First-principles data

low-density amorphous InGaZnO4 (5.24 g/cm³), In atom (neighbours O at 2.10, 2.14, 2.18, 2.20, 2.22 and 2.28 Å; nearest metal Ga at 2.86 Å; 4.01 Å from the defect) at an O vacancy (charge +1; the missing O was bonded to 2 In and 1 Ga; nearest metals In at 2.4 Å, In at 2.5 Å, Ga at 3.1 Å, Ga at 3.1 Å and In at 3.5 Å); r²SCAN (remark: a learned potential made the glass; this form is never the stable one in HSE06); net s spin on the atom (in its PAW sphere): 0.005 electrons; net p spin on the atom (in its PAW sphere): 0.003 electrons; net d spin on the atom (in its PAW sphere): 0.001 electrons
amorphous gallium-zinc oxide (1:1 Ga:Zn), O atom (neighbours Ga at 1.86 Å (which has 5 O), Zn at 1.92 Å (4 O), Zn at 1.95 Å (3 O); 5.43 Å from the defect) at an O vacancy holding one H (charge 0; as H on metal; the missing O was bonded to 2 Ga and 2 Zn; nearest metals Zn at 1.9 Å, Zn at 2.0 Å, Ga at 2.4 Å, Ga at 2.4 Å and Zn at 3.1 Å); LAK on r2SCAN geometries (remark: a learned potential made the glass; this form is never the stable one in HSE06); net s spin on the atom (in its PAW sphere): 0.005 electrons; net p spin on the atom (in its PAW sphere): 0.050 electrons
amorphous In-Ga oxide (In:Ga = 1:2), O atom (neighbours Ga at 1.84 Å (which has 4 O), Ga at 1.93 Å (4 O), Ga at 1.95 Å (4 O); 2.48 Å from the defect) at an O vacancy (charge +1; the missing O was bonded to 1 In and 2 Ga; nearest metals In at 1.9 Å, Ga at 1.9 Å, Ga at 2.3 Å, Ga at 3.1 Å and Ga at 3.7 Å); r²SCAN (remark: a learned potential made the glass; this form is never the stable one in HSE06); net s spin on the atom (in its PAW sphere): 0.009 electrons; net p spin on the atom (in its PAW sphere): 0.042 electrons
amorphous mixed oxide of indium, gallium and zinc in the atomic proportions 1:2:1, O atom (neighbours Zn at 1.86 Å (which has 3 O), Ga at 1.94 Å (6 O), Zn at 1.97 Å (4 O); 2.3 Å from the defect) at interstitial H (charge 0; as H on metal; nearest metals Zn at 1.7 Å, Zn at 2.6 Å, Ga at 2.9 Å, Ga at 3.2 Å and Zn at 3.3 Å); r²SCAN (remark: a learned potential made the glass; the structure isn't a minimum in HSE06; this form is never the stable one in HSE06); net s spin on the atom (in its PAW sphere): 0.007 electrons; net p spin on the atom (in its PAW sphere): 0.217 electrons
amorphous gallium-zinc oxide (2:1 Ga:Zn), Ga atom (neighbours O at 1.84, 1.85, 1.85 and 1.90 Å; nearest metal Ga at 3.03 Å; 4.43 Å from the defect) at an O vacancy (charge +1; the missing O was bonded to 3 Ga; nearest metals Ga at 1.5 Å, Ga at 2.0 Å, Ga at 2.9 Å, Zn at 3.4 Å and Ga at 3.5 Å); LAK on r2SCAN geometries (remark: a learned potential made the glass; this form is never the stable one in HSE06); net s spin on the atom (in its PAW sphere): 0.003 electrons; net p spin on the atom (in its PAW sphere): 0.004 electrons; net d spin on the atom (in its PAW sphere): 0.002 electrons
amorphous indium-zinc oxide (2:1 In:Zn), O atom (neighbours Zn at 1.94 Å (which has 4 O), In at 2.14 Å (6 O), In at 2.23 Å (6 O), In at 2.38 Å (4 O); 2.79 Å from the defect) at an O vacancy (charge +1; the missing O was bonded to 3 In; nearest metals In at 1.8 Å, In at 2.3 Å, In at 3.4 Å, In at 3.6 Å and In at 3.7 Å); HSE06 on r2SCAN geometries (remark: a learned potential made the glass; it may ionize in a larger cell; this form is never the stable one in HSE06); net s spin on the atom (in its PAW sphere): 0.007 electrons; net p spin on the atom (in its PAW sphere): 0.044 electrons
amorphous indium-zinc oxide (1:2 In:Zn), O atom (neighbours Zn at 2.05 Å (which has 4 O), In at 2.12 Å (5 O), In at 2.12 Å (6 O), Zn at 2.16 Å (5 O); 2.39 Å from the defect) at an O vacancy holding two H (charge +1; as two H on metals; the missing O was bonded to 2 In and 2 Zn; nearest metals Zn at 1.9 Å, In at 2.1 Å, In at 2.3 Å, Zn at 3.0 Å and Zn at 3.4 Å); LAK on r2SCAN geometries (remark: a learned potential made the glass; this form is never the stable one in HSE06); net s spin on the atom (in its PAW sphere): 0.004 electrons; net p spin on the atom (in its PAW sphere): 0.088 electrons
amorphous indium-zinc oxide (1:1 In:Zn), Zn atom (neighbours O at 1.93, 1.95 and 1.97 Å; nearest metal Zn at 2.74 Å; 1.89 Å from the defect) at an O vacancy (charge +1; the missing O was bonded to 1 In and 2 Zn; nearest metals Zn at 1.7 Å, Zn at 1.9 Å, In at 2.1 Å, Zn at 3.4 Å and Zn at 3.5 Å); LAK on r2SCAN geometries (remark: a learned potential made the glass; this form is never the stable one in HSE06); net s spin on the atom (in its PAW sphere): 0.024 electrons; net p spin on the atom (in its PAW sphere): 0.037 electrons; net d spin on the atom (in its PAW sphere): 0.005 electrons
amorphous gallium-zinc oxide (5:1 Ga:Zn), Ga atom (neighbours O at 1.78, 1.82, 1.88 and 1.88 Å; nearest metal Ga at 2.98 Å; 4.59 Å from the defect) at an O vacancy (charge +1; the missing O was bonded to 2 Ga and 1 Zn; nearest metals Ga at 1.9 Å, Ga at 1.9 Å, Zn at 2.6 Å, Ga at 3.1 Å and Ga at 3.3 Å); LAK on r2SCAN geometries (remark: a learned potential made the glass; this form is never the stable one in HSE06); net s spin on the atom (in its PAW sphere): 0.003 electrons; net p spin on the atom (in its PAW sphere): 0.005 electrons; net d spin on the atom (in its PAW sphere): 0.001 electrons
Ga2O3 in the amorphous phase, Ga atom (neighbours O at 1.80, 1.84, 1.87 and 1.88 Å; nearest metal Ga at 3.13 Å; 4.11 Å from the defect) at an O vacancy (charge +1; the missing O was bonded to 3 Ga; nearest metals Ga at 1.6 Å, Ga at 2.8 Å, Ga at 2.9 Å, Ga at 3.2 Å and Ga at 3.3 Å); HSE06 on r2SCAN geometries (remark: a learned potential made the glass; this form is never the stable one in HSE06); net s spin on the atom (in its PAW sphere): 0.006 electrons; net p spin on the atom (in its PAW sphere): 0.006 electrons; net d spin on the atom (in its PAW sphere): 0.001 electrons
amorphous indium-zinc oxide (1:5 In:Zn), Zn atom (neighbours O at 2.01, 2.02, 2.04, 2.10 and 2.21 Å; nearest metal Zn at 2.89 Å; 2.58 Å from the defect) at interstitial H (charge 0; as H on metal; nearest metals Zn at 1.7 Å, Zn at 2.2 Å, Zn at 2.6 Å, In at 2.6 Å and Zn at 2.6 Å); LAK on r2SCAN geometries (remark: a learned potential made the glass; this form is never the stable one in HSE06); net s spin on the atom (in its PAW sphere): -0.002 electrons; net p spin on the atom (in its PAW sphere): -0.002 electrons; net d spin on the atom (in its PAW sphere): 0.000 electrons
amorphous mixed oxide of indium, gallium and zinc in the atomic proportions 1:3:6, Ga atom (neighbours O at 1.85, 1.86, 1.87 and 1.91 Å; nearest metal Zn at 2.83 Å; 4.55 Å from the defect) at an O vacancy (charge +1; the missing O was bonded to 1 In, 1 Ga and 2 Zn; nearest metals Zn at 1.8 Å, Zn at 1.9 Å, Ga at 2.3 Å, In at 2.5 Å and Zn at 2.8 Å); HSE06 on r2SCAN geometries (remark: a learned potential made the glass; this form is never the stable one in HSE06); net s spin on the atom (in its PAW sphere): 0.002 electrons; net p spin on the atom (in its PAW sphere): 0.002 electrons; net d spin on the atom (in its PAW sphere): 0.000 electrons
amorphous mixed oxide of indium, gallium and zinc in the atomic proportions 2:1:1, H atom (neighbours Zn at 1.73 Å (which has 4 O); nearest O at 2.36 and 2.38 Å) with the most spin in its sphere at interstitial H (charge 0; as H on metal; nearest metals Zn at 1.7 Å, In at 2.5 Å, Ga at 2.6 Å, In at 2.7 Å and In at 2.7 Å); r²SCAN (remark: a learned potential made the glass; this form is never the stable one in HSE06); net s spin on the atom (in its PAW sphere): 0.216 electrons
amorphous In-Ga-Zn oxide (In:Ga:Zn = 1:4:1), Ga atom (neighbours O at 1.84, 1.87 and 1.87 Å; nearest metal In at 3.03 Å; 1.81 Å from the defect) with the most spin in its sphere at an O vacancy (charge +1; the missing O was bonded to 2 Ga and 1 Zn; nearest metals Ga at 1.8 Å, Ga at 1.9 Å, Zn at 2.2 Å, Zn at 3.6 Å and Zn at 3.7 Å); LAK on r2SCAN geometries (remark: a learned potential made the glass; this form is never the stable one in HSE06); net s spin on the atom (in its PAW sphere): 0.069 electrons; net p spin on the atom (in its PAW sphere): 0.081 electrons; net d spin on the atom (in its PAW sphere): 0.006 electrons
amorphous gallium-zinc oxide (1:5 Ga:Zn), Ga atom (neighbours O at 1.85, 1.85 and 1.89 Å; nearest metal Zn at 2.61 Å; 2.51 Å from the defect) with the most spin in its sphere at an O vacancy holding one H (charge 0; as H on metal; the missing O was bonded to 2 Ga and 1 Zn; nearest metals Ga at 1.9 Å, Ga at 2.0 Å, Ga at 2.5 Å, Zn at 2.5 Å and Zn at 3.1 Å); r²SCAN (remark: a learned potential made the glass; this form is never the stable one in HSE06); net s spin on the atom (in its PAW sphere): 0.091 electrons; net p spin on the atom (in its PAW sphere): 0.107 electrons; net d spin on the atom (in its PAW sphere): 0.006 electrons
amorphous indium-zinc oxide (5:1 In:Zn), In atom (neighbours O at 2.03, 2.09, 2.13, 2.16 and 2.23 Å; H at 2.03 Å; nearest metal In at 3.17 Å; 2.03 Å from the defect) at interstitial H (charge 0; as H on metal; nearest metals In at 2.0 Å, In at 2.1 Å, Zn at 3.1 Å, In at 3.2 Å and In at 3.5 Å); LAK on r2SCAN geometries (remark: a learned potential made the glass; the structure isn't a minimum in HSE06; this form is never the stable one in HSE06); net s spin on the atom (in its PAW sphere): -0.012 electrons; net p spin on the atom (in its PAW sphere): -0.009 electrons; net d spin on the atom (in its PAW sphere): 0.020 electrons
amorphous In-Ga oxide (In:Ga = 1:5), O atom (neighbours Ga at 1.85 Å (which has 4 O), Ga at 1.88 Å (4 O), In at 2.12 Å (6 O); 2.48 Å from the defect) at an O vacancy (charge +1; the missing O was bonded to 1 In and 2 Ga; nearest metals In at 2.0 Å, Ga at 2.0 Å, Ga at 3.1 Å, Ga at 3.1 Å and Ga at 3.5 Å); HSE06 on r2SCAN geometries (remark: a learned potential made the glass; this form is never the stable one in HSE06); net s spin on the atom (in its PAW sphere): 0.005 electrons; net p spin on the atom (in its PAW sphere): 0.040 electrons
amorphous In-Ga-Zn oxide (In:Ga:Zn = 1:3:2), In atom (neighbours O at 2.13, 2.16, 2.17 and 2.37 Å; nearest metal Ga at 3.19 Å; 2.07 Å from the defect) with the most spin in its sphere at an O vacancy (charge +1; the missing O was bonded to 1 In and 2 Ga; nearest metals In at 2.1 Å, Ga at 2.1 Å, Ga at 2.8 Å, Ga at 3.2 Å and Ga at 3.3 Å); HSE06 on r2SCAN geometries (remark: a learned potential made the glass; it may ionize in a larger cell; this form is never the stable one in HSE06); net s spin on the atom (in its PAW sphere): 0.184 electrons; net p spin on the atom (in its PAW sphere): 0.046 electrons; net d spin on the atom (in its PAW sphere): 0.004 electrons
amorphous In-Ga-Zn oxide (In:Ga:Zn = 2:3:1), O atom (neighbours In at 2.12 Å (which has 5 O), In at 2.22 Å (5 O), In at 2.24 Å (6 O), In at 2.36 Å (4 O); 3.19 Å from the defect) at an O vacancy (charge +1; the missing O was bonded to 1 In and 2 Ga; nearest metals Ga at 1.8 Å, In at 1.9 Å, Ga at 2.8 Å, Ga at 3.2 Å and Ga at 3.6 Å); HSE06 on r2SCAN geometries (remark: a learned potential made the glass; this form is never the stable one in HSE06); net s spin on the atom (in its PAW sphere): 0.005 electrons; net p spin on the atom (in its PAW sphere): 0.057 electrons
amorphous mixed oxide of indium, gallium and zinc in the atomic proportions 3:1:2, In atom (neighbours O at 2.19, 2.24, 2.24, 2.33 and 2.64 Å; H at 2.37 Å; nearest metal Ga at 2.86 Å; 2.2 Å from the defect) with the most spin in its sphere at an O vacancy holding one H (charge 0; as H on metal; the missing O was bonded to 2 In, 1 Ga and 1 Zn; nearest metals Zn at 1.9 Å, Ga at 2.0 Å, In at 2.1 Å, In at 2.2 Å and Ga at 3.7 Å); r²SCAN (remark: a learned potential made the glass; it may ionize in a larger cell; this form is never the stable one in HSE06); net s spin on the atom (in its PAW sphere): 0.184 electrons; net p spin on the atom (in its PAW sphere): 0.063 electrons; net d spin on the atom (in its PAW sphere): 0.002 electrons
amorphous mixed oxide of indium, gallium and zinc in the atomic proportions 5:1:3, O atom (neighbours Ga at 1.90 Å (which has 4 O), Zn at 1.99 Å (4 O), Zn at 2.14 Å (3 O), In at 2.19 Å (5 O); 3.0 Å from the defect) at an O vacancy (charge +1; the missing O was bonded to 2 In and 2 Zn; nearest metals Zn at 2.0 Å, Zn at 2.0 Å, In at 2.5 Å, In at 2.7 Å and Zn at 2.8 Å); HSE06 on r2SCAN geometries (remark: a learned potential made the glass; it may ionize in a larger cell; this form is never the stable one in HSE06); net s spin on the atom (in its PAW sphere): 0.009 electrons; net p spin on the atom (in its PAW sphere): 0.034 electrons
amorphous In-Ga-Zn oxide (In:Ga:Zn = 2:1:2), Zn atom (neighbours O at 1.97, 1.98, 1.99 and 2.09 Å; nearest metal Zn at 2.89 Å; 4.09 Å from the defect) at interstitial H (charge 0; as H on metal; nearest metals Zn at 1.7 Å, Ga at 3.0 Å, Zn at 3.4 Å, In at 3.4 Å and In at 3.5 Å); r²SCAN (remark: a learned potential made the glass; the structure isn't a minimum in HSE06; this form is never the stable one in HSE06); net s spin on the atom (in its PAW sphere): -0.001 electrons; net p spin on the atom (in its PAW sphere): 0.000 electrons; net d spin on the atom (in its PAW sphere): 0.005 electrons
amorphous gallium-zinc oxide (1:2 Ga:Zn), Ga atom (neighbours O at 1.83, 1.90 and 1.93 Å; nearest metal Ga at 2.73 Å; 1.97 Å from the defect) with the most spin in its sphere at an O vacancy (charge +1; the missing O was bonded to 1 Ga and 3 Zn; nearest metals Ga at 2.0 Å, Zn at 2.2 Å, Zn at 2.3 Å, Zn at 2.7 Å and Zn at 3.3 Å); r²SCAN (remark: a learned potential made the glass; this form is never the stable one in HSE06); net s spin on the atom (in its PAW sphere): 0.116 electrons; net p spin on the atom (in its PAW sphere): 0.101 electrons; net d spin on the atom (in its PAW sphere): 0.006 electrons
amorphous mixed oxide of indium, gallium and zinc in the atomic proportions 1:1:2, Zn atom (neighbours O at 1.85, 1.86 and 2.02 Å; nearest metal In at 3.05 Å; 2.39 Å from the defect) at an O vacancy (charge +1; the missing O was bonded to 1 In, 1 Ga and 2 Zn; nearest metals In at 1.8 Å, Zn at 2.4 Å, Zn at 2.4 Å, Ga at 2.7 Å and Zn at 3.4 Å); r²SCAN (remark: a learned potential made the glass; this form is never the stable one in HSE06); net s spin on the atom (in its PAW sphere): -0.001 electrons; net p spin on the atom (in its PAW sphere): 0.014 electrons; net d spin on the atom (in its PAW sphere): 0.022 electrons